| Formula | Space group | System | Method | Remark | Result |
|---|---|---|---|---|---|
| Ag2 Cu1 In4 | C2/m, #12 | - | GGA-PBEsol | - | lowest zone-center optical phonon frequency (negative if imaginary) 52.19 1/cm |
| Al3 N1 Zr5 | P63/mcm, #193 | S incorporated on the N sublattice, substitution level 1/4 | HSE06 hybrid DFT | doubtful: it includes the strain energy of another functional's geometry | ΔE_sub 0.01 eV |